First-principles data

compound	symmetry	case	theory	C off-centering distance d_off [Å]
zincblende Ge₀.₅Si₀.₅	F4̄3m	C atom occupying a Si lattice site, ordered model, neutral	r2SCAN meta-GGA	0.00